DFT results

- Lu3Hf4Nb3O20 (P-1): r²SCANh calculated E$_{g}$^dir 5.04 eV, energy above the convex hull of competing phases 23 meV atom⁻¹
- MgGe(BO$_{3}$)$_{2}$ (R$\bar{3}$): AFQMC on cohesion (with the RPA's size correction) AFQMC atomization energy per atom 5.96 eV per atom, relative correlation contribution to the cohesive energy 31 %
- LaMoO$_{4}$ (I4$_{1}$/a): r2SCAN meta-GGA calculated band gap E$_{g}$ 0.47 eV
- SrLaCuPtO$_{6}$ (R3): r2SCAN meta-GGA formation enthalpy -1.96 eV per atom
- RhCu$_{2}$ (P$\bar{3}$m1), NM calculation: r2SCAN meta-GGA cell volume per atom 12.4 Å³ per atom
- FeScO$_{2}$(OH)$_{2}$ (Fdd2): r2SCAN meta-GGA cell volume per atom 8.9 Å³ per atom
- Pd2HoSi2 (I4/mmm): r2SCAN meta-GGA D$_{calc}$ 8.57 g/cm^3, energy above the convex hull of competing phases -76 meV atom⁻¹, DOS(E$_{F}$) 0.43 per eV per atom
- Ca$_{5}$Sb$_{2}$Te$_{3}$Cl$_{10}$ (R$\bar{3}$m): r²SCAN+rVV10 formation enthalpy -2.11 eV per atom